Simulation summary

With HISS, we obtain for a dangling bond on an As atom bonded to two Ga and one As, near the interface of Al$_2$O$_3$ deposited on the As-terminated GaAs(001) surface (1.6 Å into the GaAs from interface 2, the lower As-terminated (001) face of GaAs against Al2O3, total charge 0, reaction: As• + NH3 → As-NH2 + H) (remark: one path at one site in one model; the released atom ends up bonded, not free; an end point may not be fully relaxed; the path dips below its start; the reactants have a lower arrangement; not checked against measurements) a reaction energy of -0.60 eV. Calculations on a-Al$_2$O$_3$/a-SiO$_2$ interface with a nearby oxygen vacancy (6.1 Å into the amorphous SiO2 from interface 1, total charge 0, reaction: among the atoms of Si-Si + HF, a step that breaks F-H and forms Si-H and Si-F) with HISS (remark: one path at one site in one model; may include a change elsewhere in the stack; the reactants have a lower arrangement; not checked against measurements) yield a reaction energy of -4.47 eV. With r2SCAN, we obtain for a non-defective Si-O bond near the SiO$_2$-on-GaN interface (polar faces) (1.3 Å into the amorphous SiO2 from interface 1, the Ga face, (0001), of GaN against SiO2, total charge 0, reaction: among the atoms of Si-O + HCl, a step that breaks O-H and forms O-H) (remark: one path at one site in one model; not checked against measurements) a reaction energy of -0.20 eV. With RPBE, we obtain for a normal Si-N bond near the interface of a nitrided SiO$_2$ layer on the polar faces of 4H-SiC (0.3 Å into the amorphous SiO2 from interface 1, the Si face, (0001), of 4H-SiC against nitrided SiO2, total charge 0, reaction: Si-N + HF → Si-F + H-N) (remark: one path at one site in one model; an end point may not be fully relaxed; the path dips below its start; not checked against measurements) a reaction energy of 0.44 eV.